First-principles data

1. Pb2AlNbO6 (Fm-3m): DD-PBE0 computed Eg 3.85 eV
2. Zn3Al5 (Cmmm): HSE06 min. optical phonon freq. at Γ (imag. as negative) 89.81 cm⁻¹
3. Hf₂Se₈SnZr (No. 156): vdW-DF2 heat of formation -1.08 eV/atom
4. TaV5 (Cmmm): TPSS density of states N(E) averaged over approximately EF ± 0.2 eV 1.652 states/eV per atom